Computed values

| crystal | space group | system | functional | remark | result |
|---|---|---|---|---|---|
| cubic Y$_2$O$_3$ | Ia$\bar{3}$ | Bi$_{Y}$ center, at the Y site with 6 O neighbors (average distance 2.28 Å), spin moment 0 μB in the +2 charge state and 1 μB in the +1 charge state | HSE06 | one charge is never the lowest (negative U); such values missed their lab check | reorganization energy in charge state +2, from the optimized geometry of charge state +1 1.28 eV; mean number of phonons emitted (Huang–Rhys factor) on relaxing in charge state +2 from the charge +1 geometry 21; effective phonon energy at charge +2, +2/+1 configuration coordinate 59 meV; reorganization energy in charge state +1, from the optimized geometry of charge state +2 1.39 eV; mean number of phonons emitted (Huang–Rhys factor) on relaxing in charge state +1 from the charge +2 geometry 24; effective phonon energy at charge +1, +2/+1 configuration coordinate 54 meV |
| aqueous reaction of two HF cleaving the Si-C bond of the SiC-or-SiCO cluster model Si(OH)F$_2$-CH$_2$SiH$_3$ | - | 3 extra explicit water molecules, etchant 1 M with components pre-complexed, second non-lowest alternative, associative route | LC-ωPBE-D3(BJ)/SMD//B3LYP-D4 | this method missed its lab check | overall free-energy barrier ΔG‡ (25 °C, largest climb from the reactants or any earlier minimum) 149.5 kJ mol⁻¹ |